Calculated properties

With r2SCAN+rVV10, we obtain for SnCa2S4 (space group P2/m) an average volume per atom of 22.5 Å³ per atom. Calculations on NiNb3Si2 (space group Pmc2_1) with r²SCAN yield an average volume per atom of 15.0 Å³ per atom. Calculations on Li10Fe6VP8O32 (space group P1) with r2SCAN+U yield an average volume per atom of 10.3 Å³ per atom. Calculations on Al2Ni2Si (space group P-3m1) with r²SCAN yield an average volume per atom of 12.9 Å³ per atom. Calculations on ThFeC2 (space group Cc) with r²SCAN yield an average volume per atom of 13.3 Å³ per atom. Calculations on TaSn2O6 (space group C2/c) with r2SCAN+rVV10 yield an average volume per atom of 12.4 Å³ per atom. With r2SCAN+rVV10, we obtain for AlFeSb (space group P4mm) an average volume per atom of 17.9 Å³ per atom. Calculations on Re2Nb2Ba3K2O13 (space group I4/mmm) with r²SCAN yield an average volume per atom of 13.7 Å³ per atom. With r2SCAN+rVV10, we obtain for IrScSbTe5 (space group P1) an average volume per atom of 28.3 Å³ per atom. With r²SCAN, we obtain for NbC8 (space group P6/mmm) an average volume per atom of 9.4 Å³ per atom. Calculations on Ir2CoS5 (space group P2_1/m) with r2SCAN+rVV10 yield an average volume per atom of 16.3 Å³ per atom. With r2SCAN+U, we obtain for Fe2BiSbO8 (space group Imm2) an average volume per atom of 11.6 Å³ per atom. Calculations on AuGeN (space group R3m) with r²SCAN yield an average volume per atom of 14.6 Å³ per atom. With r²SCAN, we obtain for GaLaCa2S5 (space group P2_1/m) an average volume per atom of 24.1 Å³ per atom. Calculations on VTiAgO5 (space group C2/m) with r²SCAN yield an average volume per atom of 12.2 Å³ per atom. Calculations on ZnV2Si3 (space group P4/mmm) with r²SCAN yield an average volume per atom of 12.9 Å³ per atom.